{"formula": "In₆ReO₁₂", "sg": "No. 148", "xc": "Meep, on r²SCAN with the gap of HSE06", "wire-grid extinction ratio at 248 nm [dB]": 20.0, "wire-grid transmittance at 248 nm [%]": 48}
{"formula": "RbCrUO₆", "sg": "No. 14", "xc": "Meep, on r²SCAN+U with the gap of HSE06", "wire-grid extinction ratio at 248 nm [dB]": 13.6, "wire-grid transmittance at 248 nm [%]": 61}
{"formula": "Bi₄Mn₃ScO₁₂", "sg": "No. 5", "xc": "Meep, on r²SCAN with the gap of HSE06", "wire-grid extinction ratio at 248 nm [dB]": 7.8, "wire-grid transmittance at 248 nm [%]": 75}
{"formula": "KBiO₃", "sg": "No. 140", "xc": "Meep, on r²SCAN", "wire-grid extinction ratio at 248 nm [dB]": 19.2, "wire-grid transmittance at 248 nm [%]": 51}
{"formula": "PbGe3Te4", "sg": "R3m", "xc": "Meep, on r²SCAN+rVV10 with the gap of HSE06", "wire-grid extinction ratio at 248 nm [dB]": 19.9, "wire-grid transmittance at 248 nm [%]": 48}
{"formula": "Cu6SnO8", "sg": "Fm-3m", "xc": "Meep, on r²SCAN+U with the gap of HSE06", "wire-grid extinction ratio at 248 nm [dB]": 20.2, "wire-grid transmittance at 248 nm [%]": 52}
{"formula": "Cu₂Mg(PO₄)₂", "sg": "No. 14", "case": "gap: HSE06, wavelength: 248, period: 100, width: 30, height: 150", "xc": "Meep, on r²SCAN+U with the gap of HSE06", "wire-grid extinction ratio at 248 nm [dB]": 3.9, "wire-grid transmittance at 248 nm [%]": 75}
{"formula": "Ti₃Sn₇O₂₀", "sg": "No. 65", "xc": "Meep, on r²SCAN with the gap of HSE06", "wire-grid extinction ratio at 248 nm [dB]": 5.1, "wire-grid transmittance at 248 nm [%]": 84}
{"formula": "Sc₃CrO₆", "sg": "No. 148", "xc": "Meep, on r²SCAN with the gap of HSE06", "wire-grid extinction ratio at 248 nm [dB]": 0.4, "wire-grid transmittance at 248 nm [%]": 99}
{"formula": "NdSbTe", "sg": "No. 129", "xc": "Meep, on r²SCAN+rVV10", "wire-grid extinction ratio at 248 nm [dB]": 33.5, "wire-grid transmittance at 248 nm [%]": 47}
{"formula": "ScFeGe", "sg": "No. 189", "xc": "Meep, on r²SCAN", "wire-grid extinction ratio at 248 nm [dB]": 31.7, "wire-grid transmittance at 248 nm [%]": 45}
{"formula": "Nd2PdGe3", "sg": "Pmm2", "xc": "Meep, on r²SCAN", "wire-grid extinction ratio at 248 nm [dB]": 27.7, "wire-grid transmittance at 248 nm [%]": 46}
{"formula": "Ac6OsO12", "sg": "R-3", "xc": "Meep, on r²SCAN with the gap of HSE06", "wire-grid extinction ratio at 248 nm [dB]": 4.9, "wire-grid transmittance at 248 nm [%]": 74}
{"formula": "TiV₃", "sg": "No. 129", "xc": "Meep, on r²SCAN", "wire-grid extinction ratio at 248 nm [dB]": 25.6, "wire-grid transmittance at 248 nm [%]": 64}
{"formula": "Sc₈As₄S₃", "sg": "No. 12", "case": "gap: HSE06, wavelength: 248, period: 100, width: 30, height: 150", "xc": "an index that was given by hand", "remark": "with an index that was given by hand", "wire-grid extinction ratio at 248 nm [dB]": 26.3, "film's refractive index n at 248 nm": 2.08, "film's extinction coefficient k at 248 nm": 1.56}
{"formula": "ThNiHg", "sg": "No. 63", "xc": "Meep, on r²SCAN", "wire-grid extinction ratio at 248 nm [dB]": 24.3, "wire-grid transmittance at 248 nm [%]": 49}